First-principles data

Crystal, Space group, Method, Remark, Mixing energy relative to In4TeSeS2 and Ga4TeSeS2 in the P3m1 structure [meV atom⁻¹]
Ga3In5S4Se2Te2, P3m1, LDA+SOC, doubtful: it includes the strain energy of another functional's geometry, 15.70